Calculated properties

* diamond cubic silicon (Fd-3m), substitutional bismuth impurity complexed with a substitutional carbon impurity, charge 0, spin 1/2, about C3v symmetry, nucleus: Si with 4 Si at 2.33 to 2.36 Å, 6.46 Å from the atom with the most spin, mean of 3 alike: HSE06 (remark: the isotropic part lacks core polarization) isotropic hyperfine interaction with the ²⁹Si nucleus -3.88 MHz, anisotropic HF interaction constant b for ²⁹Si (defined by A∥ = a + 2b) -0.81 MHz
* 4H-SiC (P63mc), Cd on Si's site, 4H polytype, charge +1, spin 3/2, on the hexagonal site of Si, about C3v symmetry, nucleus: Si with 4 C at 1.86 to 1.89 Å, 1.86 Å from the atom with the most spin, mean of 6 alike: r²SCAN on HSE06 geometries (remark: the isotropic part lacks core polarization) isotropic hyperfine interaction with the ²⁹Si nucleus 7.46 MHz, anisotropic HF interaction constant b for ²⁹Si (defined by A∥ = a + 2b) -0.39 MHz